{"formula": "near-interface Hf_Al in an a-HfO2/a-Al2O3 stack", "case": "1.1 Å into the amorphous Al2O3 from interface 1, at a site bonded to 5 O", "xc": "HSE06", "remark": "one site in one model", "net spin magnetic moment in charge state 0 [μB]": 1, "closest-neighbor bond length of the Hf atom, to O, charge state 0 [Å]": 2.003, "intrinsic atomic orbital (IAO) partial charge of Hf in charge state 0 [e]": 1.50, "peak single-atom spin from Hirshfeld population analysis, on Hf, in the 0 charge state [μB]": 0.34}
{"formula": "amorphous InGaO_x (In/Ga = 1/5)", "case": "Ga atom (neighbours O at 1.82, 1.84, 1.85 and 1.87 Å; nearest metal In at 3.11 Å; 2.11 Å from the defect) at an O vacancy (charge +2; the missing O was bonded to 4 Ga; nearest metals Ga at 2.1 Å, Ga at 2.3 Å, Ga at 2.4 Å, Ga at 2.7 Å and Ga at 3.1 Å)", "xc": "LAK ΔSCF on r2SCAN geometries", "remark": "not checked against measurements; a learned potential made the glass; includes a lasting rearrangement of the glass; without the cell's charged background, about 0.2 eV higher per unit of positive charge", "Ga 2p XPS binding energy shift vs. the mean over Ga atoms in the defect-free film [eV]": 0.59}
{"formula": "the reaction CH3CH2OH* → CH3CHOH* + H* on Rh(111) precovered with 1.9 (MeCp) per nm²", "case": "1.57 nm² cell", "xc": "r2SCAN+rVV10//rev-vdW-DF2", "remark": "the same calculation in rev-vdW-DF2 missed its lab check on clean surfaces' barriers; any barrier to entering the layer is left out; the slab's lower magnetic state isn't used", "transition-state energy referenced to the vapour-phase reactant [eV]": -0.10}
{"formula": "Si dangling bond with three N back-bonds plus an added S atom near the interface between SiO2 and Si3N4", "case": "6.8 Å into the amorphous Si3N4 from interface 1", "xc": "HSE06", "remark": "one site in one model; the passivant also bonds to other atoms", "net spin magnetic moment in charge state -3 [μB]": 0.00, "closest-neighbor bond length of the S atom, to Si, charge state -3 [Å]": 2.228, "intrinsic atomic orbital (IAO) partial charge of S in charge state -3 [e]": -0.31}
{"formula": "amorphous 2:1:2 indium-gallium-zinc oxide", "case": "O atom (bonded to 1 In, 2 Ga and 1 Zn at 1.88 to 2.27 Å), defect-free, quenched sample 7", "xc": "LAK on r2SCAN geometries", "remark": "such values missed their lab check; a learned potential made the glass; the sign means little, as η is near 1", "¹⁷O NMR quadrupolar coupling parameter C_Q [MHz]": -1.81}
{"formula": "W(001)/Hf0.5Zr0.5O2 (orthorhombic)/W(001) + 6.0 O/nm²", "case": "O atom (bonded to 1 Si at 1.70 Å, 2 Hf at 2.19 to 2.28 Å and 1 Zr at 2.33 Å; bonded to the added Si; 4.4 Å into the orthorhombic Hf0.5Zr0.5O2 from the electrode's outer plane that the polarization points towards) at Si on Zr's site (3.5 Å into the orthorhombic Hf0.5Zr0.5O2 from the electrode's outer plane that the polarization points towards) in a stack", "xc": "LAK ΔSCF on r2SCAN geometries", "remark": "atoms' shifts narrowly missed their lab check; one small model of the interface; the stack has a lower, rebuilt form; atoms move off their sites; the oxide's binding energies are probably too high", "O 1s XPS peak position in binding energy (E_F = 0, calibrated to one measured peak) [eV]": 532.54}
{"formula": "interstitial H near the SiO2/4H-SiC interfaces on both polar faces (model 3)", "case": "1.7 Å into the 4H-SiC from interface 1, the Si face, (0001), of 4H-SiC against SiO2, bonded to 1 C at charge +1, bonded to 3 Si at charge -1", "xc": "TASK", "remark": "one site in one model; shallow levels aren't counted", "thermodynamically stable charge state with E_F at the 4H-SiC valence band maximum [e]": 1, "lowest-formation-energy charge state at the 4H-SiC conduction band minimum [e]": -1}
{"formula": "aluminum nitride (AlN)", "case": "lithium-on-aluminum substitution complexed with a boron-on-aluminum substitution, charge -1, spin 1/2, about C1 symmetry, nucleus: Al with 4 N at 1.87 to 1.95 Å, 1.95 Å from the atom with the most spin", "xc": "PBEsol on HSE06 geometries", "remark": "the isotropic part lacks core polarization", "isotropic component of the aluminum-27 hyperfine interaction [MHz]": -21.1, "²⁷Al anisotropic hyperfine constant b (A∥ = a + 2b) [MHz]": 0.63}
{"formula": "(101)-oriented alpha-cristobalite SiO2 with 4.9 Q3 Si-OH surface sites per nm²", "case": "band of the O-H stretch of hydrogen-bonded OH bonded to Si (the lower in wavenumber of 2 such; one mode per cell) at the reacting site before the step O-Ru(C5H5)(CO)2* + H2O → O-Ru(OH)(CO)2* + CpH (earlier: RuCpEt(CO)2 binds at O-H and loses Et as C2H6), 1.6 nm² cell", "xc": "PBEsol", "remark": "such values missed their lab check in r2SCAN+rVV10", "harmonic vibrational wavenumber ν̃ [cm-1]": 3216}
{"formula": "amorphous InZnO_x (In/Zn = 1/5)", "case": "O atom (bonded to 2 In and 3 Zn; to 2 In and 2 Zn without the defect; 3.20 Å from the defect) at an O vacancy (charge +2; the missing O was bonded to 2 In and 2 Zn; nearest metals Zn at 2.3 Å, Zn at 2.4 Å, In at 2.4 Å, In at 2.7 Å and Zn at 2.9 Å)", "xc": "HSE06 on r2SCAN geometries", "remark": "such values missed their lab check; a learned potential made the glass", "¹⁷O NMR quadrupolar coupling parameter C_Q [MHz]": -2.56}
{"formula": "amorphous In-Ga-Zn oxide (In:Ga:Zn = 2:1:3)", "case": "Zn atom (neighbours O at 2.01, 2.01 and 2.08 Å; H at 1.73 Å; nearest metal Zn at 3.05 Å; 1.73 Å from the defect) at an O vacancy holding one H (charge +1; as H on metal; the missing O was bonded to 2 In and 2 Zn; nearest metals Zn at 2.0 Å, In at 2.3 Å, In at 2.3 Å, Zn at 3.0 Å and Zn at 3.1 Å)", "xc": "HSE06 ΔSCF on r2SCAN geometries", "remark": "not checked against measurements; a learned potential made the glass; without the cell's charged background, about 0.2 eV higher per unit of positive charge", "Zn 2p XPS binding energy shift vs. the mean over Zn atoms in the defect-free film [eV]": 0.59}
{"formula": "otherwise bare GaSb(110)", "case": "reaction PH3(g) + CH3* → PH2* + CH4(g) (exchange with a surface group; the molecule's H atom bonds to the surface group's C atom, and the rest of the molecule stays on the surface) at a surface Ga atom, a neighbouring Sb bears H, 1.58 nm² cell", "xc": "ωB97M-V//r2SCAN+rVV10", "remark": "not checked against measurements", "adsorption energy prior to reaction, negative for binding [eV]": -0.86, "energy change on going from the separated reactants to the separated products [eV]": -0.69, "reaction energy from separated reactants to adsorbed products, before desorption [eV]": -0.96, "desorption energy E_des (gaseous product) [eV]": 0.26}
{"formula": "gallium arsenide (GaAs)", "case": "palladium-on-gallium substitution, net spin 2 μB at charge +1 and 3 μB at charge 0", "xc": "DD-r2SCAN", "remark": "the spin is unsure; such values missed their lab check", "emission FWHM at 0 K for electron capture in charge state +1 [eV]": 0.09}
{"formula": "breakdown of Si(CH3)3(OH) already adsorbed on tungsten (110) into Si(CH3)3* and OH*", "xc": "optB88-vdW//rev-vdW-DF2", "remark": "not checked against measurements", "ΔE of reaction with adsorbates at infinite separation [eV]": -0.43}
{"formula": "bixbyite In2O3", "sg": "Ia-3", "case": "B on O's site, charge +5, B relaxed off the site, like an interstitial beside a vacancy, no free-carrier scattering, 1e20 defects/cm³", "xc": "HSE06 (partly with r2SCAN force constants) + T-matrix and Boltzmann transport", "remark": "the same calculation in r2SCAN missed its lab check on dopants that give free carriers; the defect's scattering is probably a little low", "average phonon-defect scattering rate at 0.5 THz [ns⁻¹]": 0.35, "average phonon-defect scattering rate at 1 THz [ns⁻¹]": 5.9, "average phonon-defect scattering rate at 1.5 THz [ns⁻¹]": 32, "average phonon-defect scattering rate at 2 THz [ns⁻¹]": 120, "average phonon-defect scattering rate at 3 THz [ns⁻¹]": 210, "average phonon-defect scattering rate at 4 THz [ns⁻¹]": 180}
{"formula": "bilayer of boron phosphide on WSSe (Se-W-S from the bottom) with its upper layer shifted 5/12 of the cell's long diagonal from AbA Ab stacking", "case": "sites lettered from the bottom, anions in capitals, strained to a common lattice, AbA Bc is at 1/3", "xc": "r2SCAN+rVV10", "remark": "not checked against measurements", "ΔE relative to AbA Bc stacking [meV per unit cell]": 8.94, "interlayer distance between facing atomic planes [Å]": 3.432, "dipole potential step (upper vacuum relative to lower vacuum) [mV]": -588.9}